Calculated properties

Task: estimate the r2SCAN meta-GGA result for BiNiTeO$_{6}$ (space group P$\bar{3}$1c, #163).
Answer: spin wave stiffness 956 meV Å² and exchange stiffness 3.4 pJ/m